{"formula": "β-AlGaO₃", "case": "(100) face, thickness t = 17.5 Å", "xc": "LDA", "electron affinity χ [eV]": 4.04}
{"formula": "rhombohedral H₆Na₂O₆Sn", "sg": "R3̄", "case": "2D sheet, 1L", "xc": "PBE0@PBE", "electron affinity χ [eV]": 1.40}